| Compound | Space group | System | Theory | Remark | Work function [eV] |
|---|---|---|---|---|---|
| IrAl | Pm3̄m, #221 | free-standing 1.06 nm thick (110) film, thickness of 5 atomic planes | r²SCAN | this method missed its lab check on elements' work functions | 5.11 |
| Ta (tantalum metal) | Im3̄m, #229 | free-standing 0.83 nm diameter [110] nanowire, periodic cell containing 14 atoms | r²SCAN | this method missed its lab check on elements' work functions; magnetic here, unlike the bulk, perhaps spuriously | 3.50 |